First-principles data

When a vanadium-for-Si substitution in sinoite (disilicon dinitride oxide) (net spin 2 μB at charge -1 and 3 μB at charge -2) is calculated with HISS (remark: such values missed their lab check), the E_rel (q = -1, from the q = -2 geometry) is 1.22 eV, the S_HR in charge state -1, from the geometry of charge state -2 is 25, the effective phonon energy ħΩ in charge state -1, along the -1/-2 configuration coordinate is 42 meV, the E_rel (q = -2, from the q = -1 geometry) is 1.12 eV, the S_HR in charge state -2, from the geometry of charge state -1 is 24 and the effective phonon energy ħΩ in charge state -2, along the -1/-2 configuration coordinate is 40 meV. When the B(In)–H(i) complex in zinc-blende indium phosphide (space group F-43m) (charge -1, atom: P with 1 B at 2.05 Å and 3 In at 2.57 to 2.60 Å, 2.0 Å from the defect) is calculated with PBEsol ΔSCF on r²SCAN geometries (remark: such values missed their lab check, which had only other elements; one k-point can split like atoms by about 0.3 eV), the binding-energy shift of the P 2p photoemission peak from its position in the defect-free material is -0.01 eV. When the gas-phase dissociation SeH(OSiMe3) → SeH + OSiMe3 is calculated with PBE0-D3(BJ)//ωB97X-D3(BJ) (remark: not checked against measurements), the bond strength (BDE, 0 K) is 2.59 eV. When a Zn atom (neighbours O at 1.95, 2.01 and 2.08 Å; H at 1.63 Å; nearest metal Zn at 2.64 Å; 1.63 Å from the defect) at an O vacancy holding one H (charge +1; as H on metal; the missing O was bonded to 1 Ga and 3 Zn; nearest metals Zn at 1.9 Å, Zn at 1.9 Å, Ga at 2.4 Å, Zn at 3.0 Å and Ga at 3.4 Å) in amorphous In-Ga-Zn oxide (In:Ga:Zn = 1:3:2) is calculated with HSE06 ΔSCF on r²SCAN geometries (remark: not checked against measurements; a learned potential made the glass; without the cell's charged background, about 0.2 eV higher per unit of positive charge), the ΔE_B(Zn 2p) with respect to the pristine-film Zn average is 0.56 eV. We ran r²SCAN+rVV10 on a Co atom (in C11H10Co2O5; bonded to 4 C, and to 2 Pt of the surface) of the adsorbed product of the step CCTBA → CO* + C11H10Co2O5* (CCTBA dissociates at its Co-C bond) on bare Pt(111) slab (coverage 0.94 per nm²) (remark: the program warned about the relaxation's electronic state; the product may have lower forms) and found that its length of the shortest cobalt–carbon bond is 1.75 Å, its Co-C bond length (max) is 2.08 Å, its length of the shortest bond from cobalt to surface platinum is 2.49 Å, its distance from Co to the farthest surface Pt atom bonded to it is 2.52 Å and its vertical position with respect to the top non-H surface atom prior to adsorption is 2.1 Å. We ran r²SCAN+rVV10 on Pca2₁ Hf0.5Zr0.5O2 with 18.8% Ho on cation sites, compensated by vacancies on 4.69% of O sites (stress-free, one quasi-random Hf13Zr13Ho6O61 cell) (remark: the polar phase is strongly distorted; a more distorted form of the stress-free polar phase is lower) and found that its effective coordination number of O is 3.4 and its average first-shell bond length of O is 2.150 Å. We ran RPBE//rev-vdW-DF2 on the reaction Sc(Me-amd)3* → Sc(CH3NC(CH3)NCH2)(Me-amd)2* + H* on Al/Sc-terminated Al3Sc(111) precovered with 6.9 H per nm² (2.03 nm² cell, Me-amd: N,N'-dimethylacetamidinate) (remark: the layer rearranges into a higher form than its reference, and a lower one may exist; the search may have missed a lower arrangement of the layer; the reactant is unbound in this method, so this means little) and found that its forward activation barrier from the adsorbed reactant is 1.28 eV. When the reaction Al(CH3)3(g) → Al(CH3)2* + CH3* (dissociative adsorption; Al(CH3)2 goes to the N atom and CH3 to the Ga atom) at two top atoms that face each other across a trough (bare Ga and bare N) on clean GaN (10-10) facet (1.32 nm² cell) is calculated with rev-vdW-DF2//r²SCAN+rVV10 (remark: r2SCAN+rVV10 missed its lab check on barriers), the activation barrier relative to the adsorbed state is 0.08 eV, the E_TS − E(separated reactants) is -1.72 eV and the reverse activation barrier E_a(rev) is 0.42 eV. When a surface O atom (bonded to 2 H and 3 Mg; donating 2 H bonds to O; 0.3 Å above the adsorbate-free surface's top heavy atom) beside reacted acetylacetone (enol) (split into C5H7O2 (with no bond to the surface) and H (on O)) on hydroxylated MgO(111) (13.1 bridging OH/nm²) (coverage 1.09 per nm²) is calculated with PBEsol ΔSCF on r²SCAN+rVV10 geometries (remark: other products may be lower), the E_B(O 1s) (adsorbate-free surface E_vac = 0, calibrated to one experimental line) is 535.66 eV and the oxygen 1s core-electron binding energy shift (ΔCEBE) from the same level in the substrate is 3.30 eV. When the point defect Y(Zn) in MgZnSe2 (space group P-4m2) (an ordered alloy) is calculated with HSE06 (remark: this method missed its lab check), the highest thermodynamically stable charge state is 1 e and the minimum stable charge state is 0.00 e. When Ti on Al's site next to Y on Al's site in wurtzite AlN (space group P63mc) (charge -1, spin 1, about Cs symmetry, nucleus: Al with 4 N at 1.83 to 1.91 Å, 3.17 Å from the atom with the most spin, mean of 2 alike) is calculated with HSE06 (remark: the isotropic part lacks core polarization), the isotropic ²⁷Al HFCC is 5.29 MHz and the axial part b of the aluminum-27 hyperfine interaction (A∥ = A_iso + 2b) is 0.60 MHz. We ran r²SCAN+rVV10 on a shorted parallel-plate capacitor made of (0001)-oriented WZ Ga0.67Sc0.33N and (111)-oriented, nitrogen-terminated HfN electrodes (8 cation planes thick, ordered alloy with zigzag chains of the rarer cation, rock-salt HfN strained to fit the film, abrupt single-domain model, planes counted from the interface that the polarization points away from) (remark: not checked against measurements; an electrode reconstructed) and found that its polar cation–anion off-centring along the film normal in cation layer 7 is 0.53 Å and its polar cation–anion off-centring along the film normal in cation layer 8 is 0.53 Å.